Calculated properties

| compound | symmetry | method | bulk modulus [GPa] |
|---|---|---|---|
| cubic NiMoNbTa | F4̄3m, cubic | DFT (PBEsol) | 223 |
| NbRh2Cu | P4/mmm | SevenNet-0 (machine-learned potential) | 224 |
| trigonal AlGeO₃ | P3̄1m, trigonal | optPBE-vdW | 130 |
| monoclinic Ti₂Lu₂O₇ | C2/m, monoclinic | DFT (PBEsol) | 135 |